formula	symmetry	system	functional	remark	result
Ga2O3 with an amorphous structure	-	Ga atom (neighbours O at 1.88, 1.88, 2.04 and 2.05 Å; H at 1.55 Å; nearest metal Ga at 2.89 Å; 1.55 Å from the defect) at an O vacancy holding one H (charge -1; as H on metal; the missing O was bonded to 3 Ga; nearest metals Ga at 1.5 Å, Ga at 1.8 Å, Ga at 2.2 Å, Ga at 3.3 Å and Ga at 3.4 Å)	LAK ΔSCF on r²SCAN geometries	not checked against measurements; a learned potential made the glass; metals trap two of the electrons; without the cell's charged background, about 0.2 eV higher per unit of positive charge	ΔE_B(Ga 2p) with respect to the pristine-film Ga average -0.50 eV
wurtzite GaN	P63mc	In on Ga's site next to a vacancy of N, charge +3, atom: Ga with 3 N at 1.87 to 1.88 Å, 2.3 Å from the defect	HSE06 ΔSCF on r²SCAN geometries	such values missed their lab check, which had only other elements	Ga 2p BE shift vs. pristine crystal 2.08 eV
amorphous gallium-zinc oxide (5:1 Ga:Zn)	-	Ga atom (neighbours O at 1.84, 1.84, 1.87 and 1.87 Å; nearest metal Ga at 2.92 Å; 2.0 Å from the defect) at an O vacancy (charge +2; the missing O was bonded to 3 Ga; nearest metals Ga at 1.8 Å, Ga at 2.0 Å, Ga at 2.4 Å, Ga at 3.2 Å and Ga at 3.2 Å)	LAK ΔSCF on r²SCAN geometries	not checked against measurements; a learned potential made the glass; without the cell's charged background, about 0.2 eV higher per unit of positive charge	ΔE_B(Ga 2p) with respect to the pristine-film Ga average 0.48 eV
pseudomorphic Al0.25Ga0.75N on GaN(0001)	-	Ga atom (bonded to 1 H at 1.84 Å and 4 N at 1.98 to 2.04 Å; bonded to the added H; 4.2 Å into the Al0.25Ga0.75N from the interface at the Ga face (0001) of GaN) at interstitial H (charge -1; 4.8 Å into the Al0.25Ga0.75N from the interface at the Ga face (0001) of GaN) in a stack	r²SCAN ΔSCF on HSE06 geometries	atoms' shifts narrowly missed their lab check; one small model of the interface; the alloy is an ordered stand-in; includes this model's interface dipole	Ga 2p binding energy shift referenced to the average in the interior of defect-free GaN -0.58 eV